Calculated properties

[PBEsol] O1 S3 Sn4, sheet (remark: doubtful: the cell and its end members may not have kept one structure): energy of mixing from SnO and SnS as such sheets = 55.39 meV/atom